We ran HSE06 (partly with r²SCAN force constants) + T-matrix and Boltzmann transport on interstitial Ni in 4H-SiC in P63mc (4H polytype, charge +1, 1 unpaired electron, no free-carrier scattering, averaged over directions) (remark: the same calculation in r2SCAN missed its lab check on dopants that give free carriers; the defect's scattering is probably a little low; leaves out scattering by the defect's spin or reorientation; rough, as it's largely extrapolated to long waves; rough, as its electronic state depends on the k-points) and found that its lattice thermal conductivity at 300 K (1e21 defects/cm³) is 67.7 W/(m K).
When V on In's site in ZnInGaO4 in R3m (ordered model, charge +2, no free-carrier scattering, 1e20 defects/cm³) is calculated with HSE06 (partly with r²SCAN force constants) + T-matrix and Boltzmann transport (remark: the same calculation in r2SCAN missed its lab check on dopants that give free carriers; the defect's scattering is probably a little low; the change in the bonds probably reaches beyond the atoms calculated; the real, disordered material conducts heat much less well), the lattice thermal conductivity at 300 K (along c) is 13.8 W/(m K).
We ran HSE06 (partly with r²SCAN force constants) + T-matrix and Boltzmann transport on interstitial Mg in wurtzite AlN in P63mc (neutral, 1e20 defects/cm³, averaged over directions) (remark: the same calculation in r2SCAN missed its lab check) and found that its lattice thermal conductivity at 300 K (free paths limited by boundaries to 20 nm) is 23.0 W/(m K), its lattice thermal conductivity at 300 K (free paths limited by boundaries to 100 nm) is 41.2 W/(m K) and its lattice thermal conductivity at 300 K (free paths limited by boundaries to 1000 nm) is 67.6 W/(m K).